GaInZnO4 [#160], phosphorus atom occupying an indium lattice site (P_In), modeled as ordered, q = +2 defects at 1E20/cm³, 300 K, single-mode relaxation-time approximation, no phonon scattering by electrons or holes / HSE06 (partly with r2SCAN force constants) + T-matrix and Boltzmann transport (remark: the same calculation in r2SCAN missed its lab check on dopants that give free carriers; the defect's scattering is probably a little low; the real, disordered material conducts heat much less well) / ν at 50% cumulative κL: 1.4 THz / phonon mean free path (MFP) at which cumulative κ reaches 50% of the total: 230 nm
4H-SiC [#186], molybdenum atom occupying a carbon lattice site (Mo_C), 4H crystal, +2 charged defects at 1E20 cm^-3, Mo relaxes away from the C h-site, interstitial-like with an adjacent vacancy, no scattering by free electrons or holes, at 300 K within the RTA / PBEsol (partly with r2SCAN force constants) + T-matrix and Boltzmann transport (remark: the same calculation in r2SCAN missed its lab check on dopants that give free carriers; the defect's scattering is probably a little low; from a small supercell, whose images affect the defect strongly) / ν at 50% cumulative κL: 2.0 THz / phonon mean free path (MFP) at which cumulative κ reaches 50% of the total: 1700 nm
α-Al2O3 [#167], antimony atom occupying an aluminum lattice site (Sb_Al), charge state +2, free-carrier scattering neglected, defect concentration 1 × 10²⁰ cm⁻³, T = 300 K, RTA / PBEsol (partly with r2SCAN force constants) + T-matrix and Boltzmann transport (remark: the same calculation in r2SCAN missed its lab check on dopants that give free carriers; the defect's scattering is probably a little low) / ν at 50% cumulative κL: 3.9 THz / phonon mean free path (MFP) at which cumulative κ reaches 50% of the total: 38 nm
zinc-blende GaAs [F-43m], interstitial Mo, neutral, 1e20 defects/cm³, 300 K, relaxation-time approximation / PBEsol (partly with r2SCAN force constants) + T-matrix and Boltzmann transport (remark: the same calculation in r2SCAN missed its lab check; from a small supercell, whose images affect the defect strongly; the force constants are rough) / ν at 50% cumulative κL: 1.1 THz / phonon mean free path (MFP) at which cumulative κ reaches 50% of the total: 330 nm